1. alpha-quartz SiO₂ [P3₂21], defect pair of F substituting for O and Sn substituting for Si, net spin moment: 1 μB for charge 0, 0 μB for charge -1, metastable defect configuration for charge -1: r²SCAN (remark: it has rearranged away from the named sites; such energies were too low in their lab check) vertical emission energy if radiative (electron capture at charge 0) 1.54 eV, vertical photoionization energy (electron release from charge -1) 4.08 eV, vertical emission energy if radiative (hole capture at charge -1) 2.53 eV, vertical photoionization energy (hole release from charge 0) 5.07 eV
2. hexagonal La₂O₃, Sb substituting for La, net spin moment: 1 μB for charge -1, 0 μB for charge -2, metastable defect configuration for charge -1: HISS (remark: one charge is never the lowest (negative U); the host also self-traps holes; such values missed their lab check) vertical emission energy if radiative (hole capture at charge -2) 2.73 eV, vertical photoionization energy (hole release from charge -1) 4.93 eV
3. 4H-SiC [P6₃mc], defect pair of Mg substituting for Si and a Si vacancy defect, on two quasi-cubic Si lattice sites, total spin moment 0 μB in the 0 charge state and 1 μB in the -1 charge state, a metastable rather than ground state in the -1 charge state: HISS (remark: the same atoms are lower as another defect; the spin is unsure; may be a broken-symmetry spin state; such values missed their lab check) vertical emission energy if radiative (electron capture at charge 0) 1.15 eV, vertical photoionization energy (electron release from charge -1) 2.10 eV, vertical emission energy if radiative (hole capture at charge -1) 1.58 eV, vertical photoionization energy (hole release from charge 0) 2.53 eV
4. monoclinic ZrO₂, interstitial C, net spin moment: 0 μB for charge +4, 1 μB for charge +3, metastable defect configuration for charge +4: HISS (remark: one charge is never the lowest (negative U); such values missed their lab check) vertical emission energy if radiative (electron capture at charge +4) 0.80 eV, vertical photoionization energy (electron release from charge +3) 5.23 eV
5. ZrHfO₄ [Pc], N substituting for O, O site, 2 Hf + 1 Zr neighbours at a mean 2.11 Å, net moment 1 μB at charge +2 and 0 μB at charge +1, metastable form at charge +1: HISS (remark: the host also self-traps holes; such values missed their lab check) vertical emission energy if radiative (hole capture at charge +1) 1.45 eV, vertical photoionization energy (hole release from charge +2) 4.10 eV
6. beta-Si₃N₄, defect pair of a Si vacancy defect and interstitial H, spin state with total moment 1 μB for defect charge -2 and 0 μB for defect charge -3: HSE (remark: one charge is never the lowest (negative U); such energies were too low in their lab check) vertical emission energy if radiative (electron capture at charge -2) 2.58 eV, vertical photoionization energy (electron release from charge -3) 4.13 eV, vertical emission energy if radiative (hole capture at charge -3) 1.64 eV, vertical photoionization energy (hole release from charge -2) 3.18 eV
7. bixbyite In₂O₃ [Ia3̄], defect pair of Ga substituting for In and an In vacancy defect, In sites: CN = 6 to O, d_avg = 2.19 Å, and CN = 6 to O, d_avg = 2.19 Å, M = 1 μB (q = 0), 0 μB (q = -1): HSE (remark: a lower electronic state was found; the host also self-traps holes; such energies were too low in their lab check) vertical emission energy if radiative (hole capture at charge -1) 0.81 eV
8. tetragonal TiSrO₃, Ti vacancy defect, net spin moment: 0 μB for charge 0, 1 μB for charge -1, metastable defect configuration for charge 0: HSE (remark: a lower electronic state was found; one charge is never the lowest (negative U); one charge would lose its carrier to a band; depends on the cell's size; may include a distortion of the host itself; such energies were too low in their lab check) vertical emission energy if radiative (electron capture at charge 0) 2.10 eV, vertical photoionization energy (hole release from charge 0) 1.25 eV